{"formula": "third intermediate in the aqueous cleavage of the Si-N bond of SiF3-N(SiH3)2 (a cluster model of silicon nitride) by H2F3⁻", "case": "3 further explicit waters, etchant at 1 mol/L, associative path; at this point: adduct", "xc": "ωB97M-V/SMD//B3LYP-D4", "Wiberg index of the scissile Si–N bond to the leaving group": 0.41, "IAO atomic charge at the Si centre [e]": 1.98, "partial charge on the leaving nitrogen from intrinsic atomic orbital analysis [e]": -1.10}
{"formula": "second transition state in the aqueous cleavage of the Si-N bond of Si(NHSiH3)2F-NHSiH3 (a cluster model of silicon nitride) by NH2OH (by its O)", "case": "3 further explicit waters, etchant at 1 mol/L, associative path; at this point: H transfer", "xc": "ωB97M-V/SMD//B3LYP-D4", "Wiberg index of the scissile Si–N bond to the leaving group": 0.78, "IAO atomic charge at the Si centre [e]": 1.78, "partial charge on the leaving nitrogen from intrinsic atomic orbital analysis [e]": -1.17}
{"formula": "third transition state in the aqueous cleavage of the Si-N bond of Si(NH2)2F-NHSiH3 (a cluster model of silicon nitride) by HF with H3O⁺", "case": "3 further explicit waters, etchant at 1 mol/L, its parts already together, associative path; at this point: H transfer", "xc": "ωB97M-V/SMD//B3LYP-D4", "Wiberg index of the scissile Si–N bond to the leaving group": 0.64, "IAO atomic charge at the Si centre [e]": 1.85, "partial charge on the leaving nitrogen from intrinsic atomic orbital analysis [e]": -1.18}
{"formula": "second intermediate in the aqueous cleavage of the Si-N bond of Si(NH2)3-NH2 (a cluster model of silicon nitride) by water (helped by acetic acid)", "case": "3 further explicit waters, etchant at 1 mol/L, associative path; at this point: adduct", "xc": "ωB97M-V/SMD//B3LYP-D4", "Wiberg index of the scissile Si–N bond to the leaving group": 0.37, "IAO atomic charge at the Si centre [e]": 1.72, "partial charge on the leaving nitrogen from intrinsic atomic orbital analysis [e]": -0.77, "Wiberg bond index of the newly formed Si–O bond": 0.56}